Computed values

HSE gives the (1 1 0) surface plane of HfRuCoAl (F4̄3m, No. 216) (4.3 Å thin film) a theoretical band gap of 0.00 eV.
GGA-PBEsol gives Sr substituting for U (Sr(U)) in UWB₄ (Cmmm, No. 65) (substitution level 1/4) a lattice constant a of 7.349 Å, a lattice constant b of 9.400 Å, a lattice constant c of 3.625 Å, a mean distance from the doped site to its 18 nearest neighbours of 2.841 Å and a change in volume per atom of 1.881 %.
GGA-PBEsol gives Ta substituting for Te (Ta(Te)) in Na₂SiTeO₆ (R3, No. 146) (substitution level 1/4) (remark: doubtful: two programs disagree under PBEsol) a substitution energy of -4.10 eV.
GGA-PBEsol predicts that the (0 1 0) surface plane of Ir₂S₃ (Pbcn, No. 60) (6.0 Å thin film) has a work function of 5.33 eV.
HLE16 gives a neutral Se antisite on the P site (Se(P)) in a sheet of ZnPSeS₂ (simulation box of 30 atoms) (remark: doubtful: the cell, or its vacuum, may be too small for this result) a work function of 6.85 eV.
rev-vdW-DF2 predicts that Mn substituting for Te (Mn(Te)) (4-fold site) in Te₄O₉ (R3̄, No. 148) (substitution level 1/8) has a theoretical widest gap near the Fermi level of 1.291 eV and a theoretical gap between filled and empty levels of 1.291 eV.
r2SCAN+SOC predicts that the (0 1 0) surface plane of TlHfS₂F (P2₁/m, No. 11) (7.3 Å thin film) has a theoretical band gap of 2.62 eV.
GGA-PBEsol predicts that the (0 0 1) surface plane of PtSbAs (P2₁/c, No. 14) (6.3 Å thin film) has a work function of 4.90 eV.
HSE gives the (112̄0) surface plane of Cd₃ZnS₃Te (P3m1, No. 156) (4.1 Å thin film) an ionization energy of 6.58 eV.
LAK gives the (0 1 0) surface plane of RaSrCdSb₂ (Cmc2₁, No. 36) (9.4 Å thin film) an electron affinity of 1.98 eV.
r2SCAN+SOC gives the (1 1 0) surface plane of Sc₂Au₃Ag (P4mm, No. 99) (12.4 Å thin film) a work function of 4.23 eV.
SCAN+rVV10 predicts that Ni substituting for Cr (Ni(Cr)) in NaCrSe₂ (P3̄m1, No. 164) (substitution level 1/9) has a net spin moment of the cell of 25 μB and a largest spin moment on one atom of 3.088 μB.
MS1 predicts that a neutral Ar interstitial (Arᵢ) in La₃Ru₂ (R3̄c, No. 167) (simulation box of 30 atoms) (remark: doubtful: the cells may differ in a second way, such as a distortion that only some of them made, so their differences needn't come from the stated change) has a density of states within about 0.4 eV of the Fermi level of 0.575 states/eV per atom.
GGA-PBEsol predicts that the (0 0 1) surface plane of Cs₃AuGe₄ (Pmmn, No. 59) (12.2 Å thin film) has an ionization energy of 2.98 eV.
MS0 predicts that substitutional Ta (Ta(Ag)) in 2H-Ag (substitution level 1/36) has a density of states within about 0.4 eV of the Fermi level of 0.360 states/eV per atom.
r²SCAN gives Sn substituting for Mg (Sn(Mg)) (next to 2 Cu, 2 La and 8 Mg) in Mg₄LaCu (P6̄2m, No. 189) (substitution level 1/24) a lattice constant a of 10.31 Å, a lattice constant c of 4.517 Å, a mean distance from the doped site to its 12 nearest neighbours of 3.114 Å and a change in volume per atom of -0.520 %.
PET-OMat-S (machine-learned potential) gives As substituting for N (As(N)) in β-SrCN₂ (R3̄m, No. 166) (substitution level 1/16) a substitution energy of 2.97 eV.
GGA-PBEsol gives W substituting for Ti (W(Ti)) (next to 4 Co, 1 Ir and 9 Ti) in Ti₄IrCo (P4/mmm, No. 123) (substitution level 1/16) a substitution energy of 0.57 eV.
WC predicts that the neutral Al vacancy (V(Al)) (site 4 of 5) in NiAg₄Al₅ (Pm, No. 6) (simulation box of 40 atoms) has a density of states within about 0.4 eV of the Fermi level of 0.303 states/eV per atom.
HSE06+D3(BJ) predicts that Nb₁₀SeO₃ (Amm2, No. 38) (remark: doubtful: the cell and its end members may not have kept one structure) has an energy of mixing from Nb5O2 and Nb5Se2 in the I4/mmm structure of 93.32 meV/atom.
GGA-PBEsol predicts that RuIr₂NiAl₄ (P4mm, No. 99) has a density of states within about 0.2 eV of the Fermi level of 0.222 states/eV per atom, a shear modulus (Hill average) of 124.2 GPa, a Young's modulus (Hill average) of 313.6 GPa, an elastic constant C11 of 364.6 GPa, an elastic constant C12 of 149.7 GPa and an elastic constant C13 of 143.3 GPa.
GGA-PBEsol gives Co substituting for Ni (Co(Ni)) (next to 1 Ge, 3 Ni, 6 Ru and 4 Si) in Ru₂Ni₅Ge₂Si₂ (P3m1, No. 156) (substitution level 1/15) a density of states within about 0.4 eV of the Fermi level of 0.636 states/eV per atom.
DFT-LDA gives Ru₂TaNbC₃ (P1̄, No. 2) (remark: doubtful: it includes the strain energy of another functional's geometry) an energy of mixing from Ru2Ta2C3 and Ru2Nb2C3 in the C2/m structure of -0.149 meV/atom.
HSE gives Be₆NiZn (R3̄m, No. 166) a density of states within about 0.4 eV of the Fermi level of 0.158 states/eV per atom.